When cubic BaTiO<sub>3</sub> ((001) biaxial strain, ε = -0.75%) is calculated with PET-MAD-S 1.6 (machine-learned potential), the energy relative to the unstrained structure is 1.536 meV atom⁻¹ and the direction-averaged in-plane stress σ<sub>ip</sub> (positive for tension) is -2.606 GPa. When TiN ((111) biaxial strain, ε = +1.6%) is calculated with PET-MAD-S 1.6 (machine-learned potential), the energy relative to the unstrained structure is 6.459 meV atom⁻¹ and the direction-averaged in-plane stress σ<sub>ip</sub> (positive for tension) is 6.717 GPa.